Calculated properties

Q: What does r2SCAN+rVV10 give for the (010) surface of InBiSrBaS$_{5}$ (#36)?
A: The γ$_{surf}$ is 0.6 J/m^2.

Task: estimate the r2SCAN+U result for the (20-21) surface of K2MgNiSi2O7 (P312).
Answer: γ$_{surf}$ 0.9 J/m^2